Relaxed structures from a DFT study of interstitial Be at the As core of the 30° Shockley partial in BAs (F-43m)

They can include metastable forms and reference structures, such as a clean host or a free molecule. Learned potentials proposed many of the starting structures, and made any amorphous part.

The defect in the dipole's cell (As288B288Be, charge +2), relaxed in r2SCAN:
577
Lattice="18.0959 -16.6167 0.8433 17.1672 16.6167 -0.6945 0 0 13.5337" pbc="T T T"
As 10.554 7.953 -0.266
B 12.53 8.636 -0.168
B 24.257 8.627 -0.213
B 14.587 3.109 -0.058
As 14.53 5.181 -0.114
As 20.399 5.177 -0.093
B 16.487 5.866 -0.092
B 22.338 5.871 -0.138
As 16.465 7.938 -0.104
As 22.315 7.932 -0.148
B 18.422 8.624 -0.1
As 12.546 10.72 -0.147
As 18.423 10.695 -0.076
B 14.524 11.398 -0.085
B 20.377 11.381 -0.097
As 18.514 2.415 -0.02
B 20.448 3.109 -0.047
As 14.571 13.473 -0.017
As 20.398 13.451 -0.039
B 16.546 14.168 0.008
As 10.924 -0.351 0.108
As 16.672 -0.35 0.086
B 12.827 0.344 0.076
B 18.6 0.344 0.067
B 10.942 -2.472 0.25
B 22.658 -2.407 0.223
As 9.022 -3.326 0.34
As 24.711 -5.852 0.379
B 9.05 -5.34 0.4
As 26.688 -3.017 0.421
As 7.08 -5.949 0.495
B 26.683 -5.13 0.471
B 5.176 -2.471 0.605
As 5.211 -0.369 0.737
B 28.709 -2.375 0.774
B 3.331 0.359 0.829
As 34.771 -0.355 0.972
B 32.855 0.353 1.018
As 3.538 2.441 1.008
B 5.543 3.118 1.081
As 28.854 -0.297 1.155
As 5.59 5.197 1.157
B 29.114 3.181 1.295
As 29.139 5.229 1.323
B 7.577 5.857 1.32
B 25.252 5.905 1.443
B 9.566 8.662 1.39
As 9.65 2.378 1.499
As 27.181 2.519 1.487
As 11.564 5.175 1.495
As 23.321 5.19 1.541
As 13.517 7.946 1.54
As 25.237 7.951 1.45
As 21.437 2.42 1.646
B 11.615 3.092 1.566
B 23.362 3.124 1.583
As 17.473 5.177 1.61
B 13.532 5.866 1.558
B 19.421 5.865 1.599
As 19.397 7.933 1.588
B 15.484 8.63 1.583
B 21.346 8.62 1.557
As 15.493 10.705 1.608
As 21.339 10.683 1.576
B 17.458 11.393 1.626
As 8.036 -0.515 1.711
B 21.536 0.349 1.728
As 15.583 2.418 1.661
B 17.527 3.107 1.659
As 17.495 13.467 1.688
B 19.454 14.163 1.678
B 17.747 -13.472 1.845
As 13.764 -0.353 1.801
As 19.605 -0.348 1.761
As 25.399 -0.296 1.753
B 9.903 0.303 1.806
B 15.694 0.348 1.77
As 15.79 -14.173 1.855
As 17.796 -11.401 1.907
B 19.757 -10.71 1.924
As 19.778 -8.636 1.949
B 15.866 -7.947 1.945
As 15.857 -5.881 1.934
B 17.801 -5.184 1.922
As 11.985 -3.194 1.947
As 17.76 -3.114 1.873
B 13.877 -2.416 1.885
B 19.702 -2.419 1.87
B 13.914 -10.703 1.958
As 13.922 -8.642 1.976
B 21.742 -7.948 1.992
As 21.738 -5.87 1.974
B 11.946 -5.254 1.991
B 23.701 -5.172 2.036
As 23.669 -3.093 1.965
B 25.622 -2.358 2.022
Be 10.01 -1.863 1.973
As 25.694 -8.658 2.139
B 10.022 -7.997 2.077
As 10.014 -5.95 2.086
B 8.075 -2.558 2.069
As 27.678 -5.853 2.208
B 6.123 -5.257 2.214
B 27.168 0.568 2.174
As 6.12 -3.203 2.252
B 29.665 -5.193 2.376
B 6.296 0.34 2.43
As 29.706 -3.113 2.45
B 31.71 -2.441 2.526
As 2.377 -0.359 2.504
B 0.46 0.352 2.551
As 31.904 -0.355 2.696
B 30.027 0.348 2.776
As 6.543 2.401 2.771
As 30.08 2.451 2.928
B 28.168 5.915 3.036
B 8.572 3.026 3.097
B 26.208 3.282 3.139
As 8.577 5.143 3.056
As 26.207 5.285 3.132
As 10.554 7.954 3.118
B 10.554 5.854 3.152
B 22.345 5.87 3.245
As 22.319 7.932 3.236
B 12.529 8.638 3.217
B 24.266 8.618 3.172
As 12.543 10.724 3.24
As 12.629 2.416 3.309
As 24.327 2.455 3.279
B 14.584 3.108 3.33
B 20.455 3.107 3.336
As 14.528 5.181 3.271
As 20.405 5.176 3.29
B 16.486 5.866 3.292
As 16.465 7.938 3.279
B 18.422 8.625 3.283
As 18.426 10.697 3.306
B 14.521 11.4 3.303
B 20.382 11.385 3.287
As 20.413 13.457 3.337
B 18.622 0.345 3.445
B 24.363 0.366 3.391
As 18.52 2.415 3.363
As 14.564 13.475 3.374
B 16.538 14.168 3.397
As 18.697 -14.174 3.526
As 16.69 -0.349 3.468
As 22.479 -0.338 3.459
B 12.777 0.347 3.479
B 14.847 -13.466 3.575
B 20.672 -13.473 3.551
As 14.88 -11.398 3.629
As 20.729 -11.4 3.617
B 16.829 -10.707 3.61
As 16.843 -8.637 3.633
B 18.796 -7.946 3.637
As 18.786 -5.875 3.624
B 14.875 -5.193 3.624
B 20.74 -5.184 3.645
As 14.844 -3.124 3.585
As 20.698 -3.113 3.589
B 16.775 -2.419 3.553
B 22.644 -2.407 3.611
As 10.836 -0.339 3.608
B 22.705 -10.72 3.679
As 11.005 -8.659 3.746
As 22.731 -8.636 3.7
B 12.945 -7.962 3.68
As 12.941 -5.903 3.677
B 10.93 -2.465 3.655
B 24.706 -7.951 3.797
As 24.713 -5.854 3.762
B 9.027 -5.267 3.787
As 8.991 -3.203 3.832
As 26.703 -3.032 3.799
As 7.081 -5.943 3.885
B 26.689 -5.137 3.852
B 5.205 -2.472 3.994
B 27.23 0.563 3.998
B 28.737 -2.393 4.136
As 5.323 -0.387 4.115
B 3.4 0.348 4.186
As 34.746 -0.355 4.382
As 28.987 -0.32 4.416
B 32.825 0.352 4.432
As 3.551 2.434 4.384
B 5.548 3.113 4.461
As 5.594 5.194 4.536
B 29.133 3.19 4.646
As 27.214 2.511 4.717
As 29.145 5.234 4.697
B 7.58 5.855 4.702
B 9.566 8.663 4.775
As 9.62 2.369 4.894
As 11.56 5.17 4.881
As 23.319 5.192 4.933
B 13.529 5.864 4.942
B 25.25 5.91 4.856
As 13.517 7.944 4.923
As 25.237 7.956 4.855
B 21.342 8.616 4.94
As 25.526 -0.281 5.012
As 15.585 2.417 5.044
As 21.433 2.42 5.038
B 11.598 3.087 4.953
B 17.528 3.107 5.041
B 23.356 3.127 4.974
As 17.474 5.176 4.993
B 19.42 5.864 4.981
As 19.395 7.93 4.97
B 15.485 8.628 4.966
As 15.496 10.703 4.99
As 21.335 10.677 4.962
B 17.46 11.391 5.008
B 15.699 0.347 5.14
B 21.517 0.349 5.138
As 17.502 13.465 5.066
B 19.462 14.163 5.057
As 15.783 -14.173 5.246
B 17.742 -13.472 5.235
As 13.778 -0.356 5.175
As 19.593 -0.349 5.164
As 17.793 -11.4 5.293
B 13.917 -10.699 5.338
B 19.756 -10.708 5.31
As 19.778 -8.633 5.334
B 15.867 -7.945 5.329
As 15.855 -5.879 5.32
B 17.799 -5.184 5.307
As 11.932 -3.152 5.341
As 17.757 -3.114 5.26
As 23.682 -3.081 5.343
B 13.85 -2.426 5.26
B 19.698 -2.42 5.257
B 9.773 0.316 5.278
As 13.923 -8.639 5.361
B 10.022 -7.99 5.45
B 21.744 -7.945 5.376
As 21.742 -5.865 5.357
B 11.946 -5.219 5.365
B 23.708 -5.165 5.417
B 25.647 -2.346 5.385
As 25.695 -8.659 5.522
As 10.018 -5.943 5.455
As 27.675 -5.851 5.594
B 6.11 -5.263 5.604
B 8.025 -2.546 5.572
As 6.104 -3.214 5.656
B 29.659 -5.187 5.766
As 29.694 -3.102 5.846
B 31.691 -2.433 5.918
As 8.017 -0.547 5.929
As 2.408 -0.36 5.867
B 6.221 0.346 5.859
B 0.492 0.353 5.917
As 31.805 -0.342 6.111
B 29.856 0.382 6.198
As 6.521 2.406 6.166
As 30.031 2.463 6.318
As 8.572 5.147 6.444
B 28.173 5.905 6.417
B 8.56 3.04 6.486
B 26.27 3.113 6.511
As 26.242 5.196 6.509
B 10.552 5.856 6.536
As 10.554 7.953 6.5
B 22.338 5.873 6.629
As 22.317 7.933 6.62
B 12.53 8.637 6.599
B 24.257 8.633 6.556
As 12.546 10.72 6.619
B 24.514 0.379 6.739
As 12.633 2.41 6.687
As 18.513 2.414 6.748
As 24.349 2.438 6.654
B 14.583 3.109 6.711
B 20.447 3.109 6.721
As 14.53 5.181 6.654
As 20.399 5.177 6.674
B 16.486 5.867 6.676
As 16.465 7.938 6.663
B 18.421 8.624 6.667
As 18.423 10.695 6.69
B 14.524 11.398 6.682
B 20.375 11.382 6.671
As 14.571 13.473 6.75
As 20.397 13.453 6.727
As 22.561 -0.338 6.82
B 12.801 0.34 6.845
B 18.598 0.343 6.834
B 16.546 14.168 6.774
As 18.708 -14.174 6.905
B 20.68 -13.475 6.93
B 16.76 -2.421 6.936
As 10.908 -0.381 6.927
As 16.669 -0.35 6.856
B 14.824 -13.472 6.962
As 14.871 -11.4 7.014
As 20.733 -11.402 6.998
B 16.824 -10.709 6.994
As 16.841 -8.637 7.017
B 18.796 -7.945 7.021
As 18.788 -5.873 7.007
B 14.866 -5.19 7.009
B 20.743 -5.181 7.028
As 14.826 -3.122 6.966
As 20.704 -3.108 6.97
B 10.933 -2.465 7.024
B 22.657 -2.407 6.991
B 22.708 -10.722 7.062
As 10.998 -8.656 7.129
As 22.732 -8.638 7.083
B 12.94 -7.956 7.063
As 12.929 -5.892 7.057
As 24.711 -5.852 7.146
B 24.706 -7.951 7.179
B 9.047 -5.304 7.169
B 26.684 -5.13 7.238
As 9.052 -3.285 7.17
As 26.689 -3.018 7.188
As 7.086 -5.941 7.266
B 5.169 -2.47 7.379
B 28.709 -2.375 7.541
As 5.218 -0.369 7.513
B 3.337 0.357 7.598
As 34.771 -0.355 7.739
B 32.855 0.353 7.785
As 3.54 2.439 7.776
As 28.855 -0.297 7.922
B 5.544 3.119 7.852
As 5.591 5.197 7.924
B 29.114 3.182 8.062
As 29.139 5.23 8.089
B 7.577 5.859 8.087
B 25.252 5.908 8.21
As 25.238 7.955 8.217
B 9.566 8.663 8.157
As 9.647 2.373 8.265
As 27.181 2.52 8.253
B 11.608 3.097 8.331
B 23.362 3.125 8.35
As 11.566 5.176 8.262
As 23.322 5.191 8.307
B 13.531 5.869 8.325
As 13.518 7.947 8.307
B 21.342 8.618 8.324
As 21.338 10.68 8.343
As 15.579 2.416 8.428
As 21.437 2.42 8.412
B 17.524 3.106 8.426
As 17.472 5.176 8.377
B 19.419 5.864 8.366
As 19.396 7.931 8.354
B 15.484 8.63 8.35
As 15.494 10.706 8.375
B 17.457 11.393 8.393
B 19.453 14.164 8.445
As 8.088 -0.559 8.524
As 19.604 -0.349 8.528
As 25.399 -0.296 8.519
B 15.682 0.345 8.537
B 21.535 0.349 8.495
As 17.495 13.467 8.455
As 15.79 -14.173 8.622
B 17.747 -13.472 8.612
As 17.754 -3.114 8.64
B 19.699 -2.419 8.637
As 13.753 -0.358 8.569
B 9.898 0.321 8.575
As 17.796 -11.401 8.674
B 13.912 -10.699 8.725
B 19.757 -10.71 8.691
As 13.92 -8.637 8.743
As 19.778 -8.635 8.716
B 15.865 -7.945 8.712
As 15.853 -5.878 8.7
As 21.738 -5.87 8.741
B 17.798 -5.183 8.689
As 11.919 -3.146 8.716
As 23.669 -3.093 8.732
B 13.84 -2.429 8.652
B 10.021 -7.985 8.844
B 21.742 -7.948 8.759
B 11.943 -5.212 8.757
B 23.701 -5.173 8.803
B 8.061 -2.566 8.843
B 25.622 -2.358 8.789
As 25.694 -8.657 8.906
As 10.016 -5.936 8.85
B 27.168 0.568 8.94
As 27.678 -5.853 8.974
B 6.114 -5.256 8.98
As 6.123 -3.204 9.017
B 29.665 -5.193 9.143
As 29.707 -3.113 9.217
B 6.342 0.324 9.181
B 31.711 -2.441 9.293
As 2.377 -0.359 9.27
B 0.461 0.352 9.319
As 31.904 -0.355 9.463
B 30.027 0.348 9.543
As 6.549 2.392 9.534
As 30.08 2.451 9.694
As 8.577 5.145 9.823
B 28.168 5.917 9.802
B 8.57 3.036 9.854
B 26.208 3.283 9.905
As 26.207 5.286 9.898
B 10.554 5.857 9.917
As 10.554 7.955 9.884
B 24.264 8.622 9.938
As 24.327 2.455 10.045
As 14.527 5.179 10.037
B 22.344 5.871 10.011
As 16.465 7.938 10.045
As 22.319 7.932 10.002
B 12.529 8.639 9.984
B 18.421 8.625 10.05
As 12.544 10.724 10.007
As 12.623 2.408 10.07
As 18.519 2.414 10.129
B 14.578 3.106 10.095
B 20.454 3.107 10.102
As 20.404 5.175 10.056
B 16.484 5.866 10.059
As 18.426 10.696 10.072
B 14.521 11.4 10.07
B 20.381 11.384 10.052
As 14.564 13.475 10.141
As 20.41 13.457 10.105
As 16.687 -0.35 10.232
As 22.479 -0.338 10.226
B 12.745 0.34 10.246
B 18.619 0.344 10.212
B 24.363 0.366 10.158
B 16.539 14.168 10.165
As 18.698 -14.174 10.293
B 14.847 -13.465 10.341
B 20.673 -13.473 10.317
As 14.831 -3.123 10.344
B 16.765 -2.42 10.32
As 10.815 -0.389 10.312
As 14.879 -11.397 10.395
As 20.729 -11.401 10.384
B 16.828 -10.706 10.376
B 22.705 -10.719 10.446
As 16.842 -8.636 10.399
B 12.943 -7.953 10.448
B 18.795 -7.945 10.404
As 12.934 -5.891 10.435
As 18.785 -5.874 10.39
B 14.87 -5.19 10.393
B 20.739 -5.184 10.412
As 20.697 -3.113 10.355
B 10.92 -2.453 10.408
B 22.643 -2.407 10.377
As 11.005 -8.656 10.509
As 22.731 -8.636 10.467
As 24.713 -5.854 10.529
As 9.014 -3.177 10.542
B 24.706 -7.951 10.563
As 7.085 -5.939 10.646
B 9.023 -5.244 10.554
B 26.69 -5.137 10.619
As 26.703 -3.032 10.565
B 5.198 -2.475 10.751
B 27.23 0.563 10.764
B 28.737 -2.392 10.903
As 5.33 -0.389 10.862
B 3.405 0.348 10.95
As 34.747 -0.355 11.148
As 3.553 2.433 11.149
As 28.987 -0.32 11.183
B 32.825 0.352 11.199
B 5.551 3.111 11.219
As 5.595 5.193 11.301
B 29.133 3.19 11.412
As 27.213 2.511 11.484
As 29.145 5.234 11.462
B 7.579 5.856 11.467
B 9.566 8.663 11.542
As 9.62 2.37 11.647
As 11.559 5.171 11.646
B 25.25 5.909 11.622
As 25.237 7.955 11.618
B 11.597 3.088 11.713
B 23.356 3.127 11.741
As 23.319 5.192 11.699
B 13.529 5.864 11.708
B 19.42 5.863 11.748
As 13.517 7.944 11.69
As 19.395 7.93 11.736
B 15.484 8.628 11.733
B 21.342 8.616 11.706
As 21.334 10.677 11.727
As 25.526 -0.281 11.779
As 15.584 2.416 11.807
As 21.432 2.42 11.805
B 17.527 3.106 11.807
As 17.473 5.176 11.759
As 15.496 10.703 11.757
B 17.461 11.391 11.775
As 17.502 13.465 11.835
B 19.463 14.163 11.823
As 13.776 -0.357 11.926
As 19.593 -0.349 11.93
B 15.698 0.346 11.906
B 21.517 0.349 11.904
As 15.783 -14.173 12.013
B 17.742 -13.472 12.001
As 17.756 -3.115 12.024
B 13.848 -2.427 12.034
B 19.698 -2.42 12.024
B 9.781 0.314 11.985
As 17.793 -11.4 12.059
B 13.917 -10.698 12.104
B 19.756 -10.708 12.076
As 13.923 -8.639 12.124
As 19.778 -8.633 12.1
B 15.867 -7.945 12.096
B 21.744 -7.945 12.143
As 15.855 -5.879 12.084
As 21.742 -5.865 12.123
B 11.946 -5.218 12.138
B 17.799 -5.184 12.074
As 11.928 -3.152 12.079
As 23.682 -3.081 12.11
B 10.022 -7.993 12.216
As 10.019 -5.947 12.206
B 23.708 -5.165 12.183
B 25.647 -2.346 12.152
As 25.695 -8.659 12.29
B 8.027 -2.55 12.285
As 27.675 -5.851 12.361
B 6.11 -5.264 12.365
As 6.103 -3.214 12.411
B 29.659 -5.187 12.533
As 29.694 -3.102 12.613
As 8.022 -0.548 12.64
As 2.409 -0.36 12.629
B 6.22 0.344 12.615
B 31.691 -2.433 12.685
B 0.492 0.353 12.683
As 31.805 -0.342 12.877
As 6.521 2.406 12.928
B 29.856 0.382 12.965
As 30.031 2.463 13.084
B 8.559 3.034 13.241
As 8.572 5.145 13.212
B 28.174 5.902 13.184
B 26.27 3.112 13.277
As 26.242 5.194 13.275
B 10.552 5.854 13.302
As 12.634 2.414 13.448
As 24.349 2.438 13.42
B 24.514 0.379 13.506
As 22.561 -0.338 13.586
As 18.708 -14.174 13.671
B 14.824 -13.472 13.729
B 20.68 -13.475 13.694
As 14.837 -3.124 13.724
As 20.705 -3.108 13.736
B 16.769 -2.42 13.704
As 14.871 -11.401 13.78
As 20.733 -11.402 13.764
B 16.824 -10.709 13.761
B 22.708 -10.723 13.826
As 16.842 -8.638 13.783
As 22.732 -8.638 13.849
B 12.942 -7.965 13.83
B 18.796 -7.945 13.787
As 12.935 -5.903 13.815
As 18.789 -5.873 13.773
B 14.87 -5.193 13.777
B 20.744 -5.181 13.795
As 10.999 -8.66 13.893
B 24.706 -7.95 13.946
